## L10 CuAu (P4/mmm)
r2SCAN meta-GGA results
net magnetic moment μ: 0.00 μ_B/atom

## Sn2TeO7 (C2221)
r2SCAN meta-GGA results
calculated E_g: 1.28 eV

## Cs5Mo4O13(OH)3 (P1)
r2SCAN meta-GGA results
average volume per atom: 21.2 Å^3/atom

## CsIr2Pt2Ga4 (P4/mmm), (001) surface
r²SCAN+rVV10 results
γ_surf: 0.45 J/m^2